When (C$_{2}$H$_{6}$)(CH$_{4}$)(HCl)$_{2}$(PCl$_{2}$F) (No. 1) is calculated with r2SCAN+rVV10, the shear modulus is 2 GPa and the Young's modulus E is 6 GPa. We ran r2SCAN+rVV10 on K$_{4}$Hf$_{2}$(O$_{2}$)F$_{10}$ (No. 12) and found that its E$_{form}$ is -3.4 eV/atom. We ran DFT (r2SCAN) on B$_{22}$P$_{3}$S$_{4}$ (No. 164) (remark: without LO-TO splitting) and found that its highest Γ-point phonon frequency is 1082 cm⁻¹. We ran DFT (PBEsol) on NaBa$_{4}$Be$_{2}$Zr$_{2}$B$_{6}$O$_{18}$Cl$_{3}$ (No. 102) and found that its total magnetic moment per atom is 0.0 μB/atom. We ran DFT (PBEsol) on Sc$_{5}$MgRe$_{4}$ (No. 123) and found that its D$_{calc}$ is 9.16 g/cm^3 and its total density of states (TDOS) at E$_{F}$ is 1.12 per eV per atom. We ran r2SCAN+U on Ag$_{2}$CuO$_{4}$ (No. 14) and found that its average volume per atom is 12 Å^3/atom. When V$_{2}$Mo$_{3}$H(112) (No. 119) is calculated with DFT (r2SCAN), the γ$_{surf}$ is 3.0 J m-2. We ran DFT (r2SCAN) on the (105) surface of BiSc5Se4 (Immm) and found that its work function φ is 3.1 eV.